Calculated properties

reaction Rh(Me-amd)(CO)2* → Rh(CH3NC(CH3)NCH2)(CO)2* + H* on Rh(111) precovered with 5.7 NH per nm², 1.57 nm² cell, Me-amd: N,N'-dimethylacetamidinate by rev-vdW-DF2 (remark: this method missed its lab check on clean surfaces' barriers) → activation barrier from the adsorbed reactant 0.78 eV, energy of the transition state relative to the gas-phase reactant -1.57 eV, energy of the transition state less that on the clean surface, both relative to the gas 1.28 eV
surface step SiH2OC(CH3)(CHC(CH3)(O))* → SiHOC(CH3)(CHC(CH3)(O))* + H* on the Ir(100) surface by optB88-vdW//rev-vdW-DF2 (remark: the same calculation in rev-vdW-DF2 missed its lab check; the saddle is mainly another motion than the bond's breaking) → activation barrier from the adsorbed reactant 0.25 eV